Computed values

According to DFT (r2SCAN), oxygen vacancy in amorphous indium–gallium–zinc oxide (In:Ga:Zn atomic ratio 1:4:1) (site mean, E_F set to the CBM, μ = ½E(O2)) (remark: a learned potential made the glass; not checked against measurements) has a charged-state formation energy (q = +2) of 3.83 eV.